DFT results

ZrSnS₂Se₂ [Pm, #6]
functional: PET-OMAD-S+D3(BJ) (machine-learned potential)
average volume per atom: 22.3 Å^3/atom